{"formula": "Pb2Ga(SeO3)2BrF2", "sg": "P21", "xc": "r²SCAN", "Ga-site Vzz [×10²¹ V/m²]": -5.47, "EFG asymmetry (Ga)": 0.35, "Ga quadrupolar coupling magnitude [MHz]": 22.6, "highest-frequency Ga NQR line [MHz]": 11.5, "Br-site Vzz [×10²¹ V/m²]": -2.54, "EFG asymmetry (Br)": 0.93}
{"formula": "Sr4CaCr2O6S2", "sg": "P-4m2", "xc": "r²SCAN", "Ca-site Vzz [×10²¹ V/m²]": -3.14, "EFG asymmetry (Ca)": 0.00, "Ca quadrupolar coupling magnitude [MHz]": 3.10, "highest-frequency Ca NQR line [MHz]": 0.664, "Cr-site Vzz [×10²¹ V/m²]": 6.74, "EFG asymmetry (Cr)": 0.01}
{"formula": "ordered Cs0.5Rb0.5Cl3", "sg": "P2/m", "xc": "r2SCAN+rVV10", "Cs-site Vzz [×10²¹ V/m²]": 4.77, "EFG asymmetry (Cs)": 0.02, "Cs quadrupolar coupling magnitude [MHz]": 0.396, "highest-frequency Cs NQR line [MHz]": 0.085, "Rb-site Vzz [×10²¹ V/m²]": 2.74, "EFG asymmetry (Rb)": 0.06}
{"formula": "Ra3EuTa2O9", "sg": "P-3m1", "xc": "r²SCAN", "Eu-site Vzz [×10²¹ V/m²]": -9.01, "EFG asymmetry (Eu)": 0.00, "Eu quadrupolar coupling magnitude [MHz]": 197, "highest-frequency Eu NQR line [MHz]": 59.0, "Ta-site Vzz [×10²¹ V/m²]": 4.70, "EFG asymmetry (Ta)": 0.00}